Computed values

According to r²SCAN, TlMg₂Li [Fm3̄m] has a K_0 of 39 GPa. According to r²SCAN, Pd₂₀La₃Ge₆ [Fm3̄m] has an unscreened free-carrier plasma energy ħω_p of 3.05 eV, a lowest plasmon frequency of 21.70 eV, a LSPR quality factor −ε′/ε″ (λ = 633 nm) of 0.15, a fraction of incident sunlight absorbed by an opaque specimen of 45 %, a luminous transmittance T_lum for a 10 nm thin film of 34 % and an average interband ε₂ between 800 and 2500 nm of 33. According to r²SCAN, CuSr [Pnma] has a plasma frequency ω_p of 3.77 eV, an rms band velocity at the Fermi level of 5.36 ×10⁵ m/s, a bulk resistivity × electron mean free path of 19.6 ×10⁻¹⁶ Ω m², a smallest principal plasma frequency of 3.18 eV, a max. plasma freq. of 4.18 eV and an electrical resistivity times electron mean free path (ρ·λ) for transport along the best axis of 16.0 ×10⁻¹⁶ Ω m². At the r²SCAN level, InZn₄Pt₃La₂ [P4̄m2] shows a shortest Pt–Zn bond length of 2.54 Å, a shortest Zn–In bond length of 2.65 Å and a shortest La–Pt bond length of 3.19 Å. At the r²SCAN level, Be₂SrK₂F₈ [R3̄m] shows a density of states effective mass for electrons of 0.57 mₑ, an electron effective density of states (Nc) at 300 K of 1.1e+19 per cm³, an energy offset of the second conduction band from the first of 1.90 eV, a hole effective mass m_h* of 16 mₑ, a m_dh* of 18 mₑ and a 300 K effective density of valence-band states N_V of 2e+21 per cm³. According to r²SCAN, CuNiSc [Cmcm] has an elastic stiffness constant C44 of 36.9 GPa, an elastic stiffness constant C55 of 72.3 GPa and an elastic stiffness constant C66 of 44.9 GPa. According to r²SCAN+U, Mn₂LaSr₃O₈ [Amm2] has a computed total gap width in the non-metallic spin channel of 3.35 eV. According to r²SCAN, ZnLiKP₂O₇ [Pmc2₁] has an electron band mass of 0.55 mₑ. At the r²SCAN level, RhBa₂SbO₆ [Fm3̄m] shows an optical reflectivity R at 450 nm of 21 %, an optical reflectivity R at 550 nm of 20 %, an optical reflectivity R at 633 nm of 18 % and an optical reflectivity R at 650 nm of 17 %. At the r²SCAN level, AmFr₂O₄ [I4/mmm] shows a 6d orbital population per Am atom (occupied states) of 1.6, an occupied Am 6d band center relative to the valence band maximum of -3.74 eV, a 5f orbital population per Am atom (occupied states) of 5.8, an occupied Am 5f band center relative to the valence band maximum of -2.11 eV, a 2p orbital population per O atom (occupied states) of 4.7 and an occupied O 2p band center relative to the valence band maximum of -2.51 eV. According to r²SCAN, Al₆Cu₆Y [Immm] has an optical dielectric constant (real part, 633 nm) of -0.03 and an imaginary permittivity ε″ at 633 nm of 20. At the r²SCAN+U+rVV10 level, MnTlCsBr₄ [P2₁/m] shows a ΔE_f of -1.40 eV/atom.